Calculated properties

Formula  Space group  Case  Theory  Surface energy γ [J m-2]
MgZn3O4  Pmn21  (230) surface  r2SCAN  1.23
(010)-oriented monoclinic Al5P3Se3 surface  Cm  -  r2SCAN  0.79